{"formula": "MoPdSe₄", "sg": "P2₁/c", "xc": "PBEsol", "DOS within ~0.4 eV of EF [states/eV per atom]": 0.569, "Voigt–Reuss–Hill shear modulus [GPa]": 55.80, "E_Hill [GPa]": 144.4, "highest Γ-point phonon frequency of the simulation cell [1/cm]": 243.4, "Poisson's ratio from the Hill-averaged bulk and shear moduli": 0.294, "vL (polycrystal) [km s⁻¹]": 5.033}
{"formula": "Au3Sn6BiSb2", "sg": "C2/m", "case": "+1.5% uniaxial strain along [001]", "xc": "r2SCAN+SOC", "DOS within ~0.4 eV of EF [states/eV per atom]": 0.439}
{"formula": "LuSbO₂", "sg": "C2/m", "xc": "r2SCAN+D3(BJ)-ATM", "DOS within ~0.4 eV of EF [states/eV per atom]": 0.176}
{"formula": "LaRu₂Si₂N", "sg": "I4/mmm", "xc": "PBEsol", "DOS within ~0.4 eV of EF [states/eV per atom]": 0.387}